DFT results

1. CuNa2RbSe2 [I4mm]: HSE06 lowest photon energy hν with α ≥ 10 μm⁻¹ 4.109 eV, reflectivity R(λ = 589 nm) 10.87 %, refractive index at 589 nm 1.984, absorption index k at 589 nm 0.000, refractive index at 193 nm 1.516, absorption index k at 193 nm 1.297
2. ScLaP2 [R-3m]: PBEsol bulk modulus B0 88 GPa
3. ordered Sn0.25Si0.25Ge0.5 [Fmm2], (010) in-plane biaxial strain of +3%: r2SCAN unit cell dimension a 4.256 Å, cell parameter along the b axis 9.657 Å, cell length c 10.60 Å, density 4.455 g cm⁻³, mean nearest-neighbour (NN) spacing 2.489 Å, minimum first-shell coordination distance d_min of Si 2.447 Å
4. SP2O6F2 [P-3]: HSE06+BSE binding energy of the lowest Q = 0 exciton 1.015 eV, EX (lowest bright state) 3.810 eV, refractive index n at 589 nm with electron-hole interaction 2.021
5. HgTl2SiSe4 [I-42m], strained +1.2% in shear between [110] and [001]: AM05 theoretical minimum vertical band gap 0.791 eV
6. Ga3CdLi2Sc6 [Immm]: r2SCAN+rVV10 (remark: doubtful: it includes the strain energy of another functional's geometry) energy relative to the composition-weighted average of Sc2CdGa and Sc2LiGa in their Fm-3m forms -7.488 meV atom⁻¹
7. MgSrSF2 [P4mm]: MN12-SX theoretical energy band gap 4.06 eV
8. Cu2BeBrCl3 [Cm], (010) in-plane biaxial strain of -2.4%: RS-DDH theoretical minimum vertical band gap 4.877 eV
9. AgCu3K4 [Pmm2]: PET-OMAD-S (machine-learned potential) Debye temperature (elastic) 151.1 K
10. Ga4Al3P7 [R3m]: r2SCAN theoretical minimum vertical band gap 2.185 eV
11. BaO (barium oxide) [P63/mmc], hexagonal wurtzite as starting point: PBEsol+D3(BJ) average volume per atom 23.6 Å³ per atom
12. L21 InPt2Sc: WC average DOS within approximately ±0.2 eV of the Fermi level 0.455 states/eV per atom, average band velocity magnitude at EF 7.412 10⁵ m/s
13. Ga3La2Sr [P4/mmm]: WC average DOS within approximately ±0.2 eV of the Fermi level 0.697 states/eV per atom
14. Ba2AuP [Fm-3m]: PET-MAD-S 1.6 (machine-learned potential) average volume per atom 30.5 Å³ per atom
15. MnCaS2O8 [C2/m]: HSE06 (remark: doubtful: two programs disagree under PBEsol) min. optical phonon freq. at Γ (imag. as negative) 41.55 cm-1
16. β-MnNi: r2SCAN+rVV10 net magnetization 2.41 μB/atom